Compound  Symmetry  System  Method  Remark  Result
CsCaCO3F  P-62m  Ge substituting for C (site 2 of 2), 1 in 6  DFT-r2SCAN  doubtful  substitution energy E_sub 1.88 eV
Ta₄CoP (101) surface  P4/mcc  7.7 Å thick film  DFT-HSE06  -  calculated band gap 0.00 eV
CaFe₂Si₂ (101) surface  I4/mmm  3.6 Å thick film  DFT-HSE06  doubtful  spin polarization near the Fermi level 90.93 %
Al₅B₂N₇  R3m  -  PET-OMat-S (machine-learned potential)  -  C44 106.7 GPa; ν (Hill average) 0.296; Vickers hardness HV from an empirical formula 15.36 GPa
Pt₆PdAl  P4/mmm  Pd-site Ni, substitution level 1/4  SG4  -  DOS near EF (about ±0.4 eV) 0.984 states/eV per atom
ordered Hf₂.₅Zr₀.₅ZnO  Amm2  -  MACE-MPA-0 (machine-learned potential)  -  E_form -1.20 eV per atom
ZnIr₂Sn₂ (101̄1) surface  P3̄m1  12.4 Å thick film  DFT-r2SCAN  -  DOS near EF (about ±0.2 eV) 0.409 states/eV per atom
Ba₂Zn₄In₃Sn  P4̄m2  Zn-site Al (site 2 of 3), substitution level 1/16  DFT-r2SCAN  -  substitution energy E_sub -0.03 eV